First-principles data

Within r²SCAN+rVV10, a TiAl(001) [P4/mmm]/BaSe(100) [Fm-3m] stack, coincidence cell 2 (remark: this method failed a lab check: work of separation) is found to have a work of separation of 1.24 J/m².
a Sb2AsS2(20-1) [C2/m]/InP(100) [F-43m] junction was studied in r²SCAN+rVV10 with HSE06 band edges, where its valence offset (film less substrate) equals 0.305 eV and its conduction offset (film less substrate) equals -0.471 eV.
Within r²SCAN+rVV10, C2/m CuAl(001) on P4/nmm SnO(001) (remark: this method failed a lab check: work of separation) is found to have a work of separation of 1.03 J/m².
the phosphorene/GeSe vdW heterojunction was studied in HSE06 with r²SCAN's spin-orbit shift, where its calculated lower sheet's gap equals 1.82 eV and its calculated upper sheet's gap equals 1.55 eV.
Within a fit to the RPA's screening (on r²SCAN's bands), Pt3Ca2O8 (R-3m) is found to have an inverse range of the screening of 1.38 Å⁻¹.
Within r²SCAN with HSE06 band edges, IrMo on amorphous SiO2 (remark: a learned potential made the glass; doubtful) is found to have a hole barrier of 4.88 eV.
a TaN(100) [Fm-3m]/Si(100) [Fd-3m] stack was studied in r²SCAN+rVV10, where its shortest distance across equals 1.82 Å and its interface dipole equals -1.61 eV.
Within r²SCAN+rVV10, a C(0001) [P63/mmc]/SrH2(001) [Pnma] stack (remark: this method failed a lab check: work of separation) is found to have a work of separation of 0.318 J/m².